Computed values

* hexagonal Ta7YO19 (P-6c2, No. 188): PET-OMAD-S+D3(BJ) (machine-learned potential) V/N 12 Å3/atom
* rhombohedral AgBiSeTe (R-3m, No. 166): r2SCAN0 calculated lowest direct band-gap energy E_dir 1.998 eV
* rhombohedral Au2Nb3Ti3 (R32, No. 155): DFT (PBEsol) N(E) within ~0.2 eV of E_F 0.658 states/eV per atom
* AlGeTe3 (P-31m): vdW-DF2 calculated lowest direct band-gap energy E_dir 1.153 eV
* Ta2O5 (C2/m), at 6 GPa: HSE06 hybrid DFT density 8.049 g cm⁻³, mean NN distance 1.905 Å, minimum distance from Ta to its nearest neighbors 1.885 Å, d_max from Ta to its first coordination shell 2.047 Å, dilatation ΔV/V -27.82 % [observed: Ta2O5 (rhombic) at ambient pressure: density = 8.2 g/cm³]
* tetragonal AlFe3Ti2 (P4/mmm, No. 123), ε_[001] = +2%, uniaxial: WC V/N 12 Å3/atom
* monoclinic TiCaAs2O8 (C2/m, No. 12): HSE06 hybrid DFT V/N 13 Å3/atom
* rhombohedral ordered AlP0.5As0.5 (R3m, No. 160): DFT (PBEsol) relative energy vs. I-42d ordering 5.267 meV atom⁻¹
* tetragonal AuCuSr4Sb2 (P4/mmm, No. 123): MACE-MPA-0 (machine-learned potential) lowest optical phonon frequency at Γ (imaginary shown as negative) 44.87 1/cm
* trigonal ReTiS4 (P-3m1, No. 164): LAK N(E) within ~0.4 eV of E_F 0.458 states/eV per atom, spin polarisation of the electronic states near the Fermi level 37.06 %, largest local spin magnetic moment μ_spin 0.924 Bohr magnetons
* hexagonal Sn2CrHf6 (P-62m, No. 189), biaxially strained by +3.6% in the (10-10) plane: DFT (PBEsol) V/N 21 Å3/atom
* tetragonal AlFeSc2C (P4/mmm, No. 123), at p = 6 GPa: MACE-MPA-0 (machine-learned potential) V/N 14 Å3/atom